First-principles data

- SnO2:Nb (P42/mnm, 6.25% of the Sn sublattice, [Nb] = 1.7×10²¹ cm⁻³), neutral dopants in a periodic supercell, undoped r2SCAN lattice parameters, without SOC: TASK on r2SCAN geometries (remark: not checked against measurements; dopant states pin the Fermi level, so the carrier count is an estimate) mean energy of the minority-spin Nb d level in the conduction band (above the valence band edge) 5.35 eV, bottom of the minority-spin Nb d level in the conduction band (above the valence band edge) 4.91 eV, top of the minority-spin Nb d level in the conduction band (above the valence band edge) 5.87 eV, filling of the minority-spin CB level with Nb d character 0.0 %, share on Nb of the minority-spin Nb d level in the conduction band 64 %
- β-Ga2O3 (C2/m) with Nb on 2.5% of the Ga sites (9.5×10²⁰ cm⁻³), periodic array of neutral dopants, site beside 6 O, at the undoped r2SCAN lattice, site symmetry m, no spin-orbit coupling: r²SCAN (remark: not checked against measurements; dopant states pin the Fermi level, so the carrier count is an estimate) mean energy of the minority-spin Nb d level in the conduction band (above the valence band edge) 4.84 eV, bottom of the minority-spin Nb d level in the conduction band (above the valence band edge) 4.62 eV, top of the minority-spin Nb d level in the conduction band (above the valence band edge) 5.16 eV, filling of the minority-spin CB level with Nb d character 0.0 %, share on Nb of the minority-spin Nb d level in the conduction band 68 %
- rhombohedral (R3m) InGaZnO4 in which 6.25% of the Zn is replaced by Nb ([Nb] = 7.7×10²⁰ cm⁻³), Ga/Zn layer-ordered crystal, periodic neutral dopants, pristine r2SCAN cell, no SOC: r²SCAN (remark: not checked against measurements; dopant states pin the Fermi level, so the carrier count is an estimate) mean energy of the minority-spin Nb d level in the conduction band (above the valence band edge) 4.83 eV, bottom of the minority-spin Nb d level in the conduction band (above the valence band edge) 4.79 eV, top of the minority-spin Nb d level in the conduction band (above the valence band edge) 4.95 eV, filling of the minority-spin CB level with Nb d character 0.0 %, share on Nb of the minority-spin Nb d level in the conduction band 63 %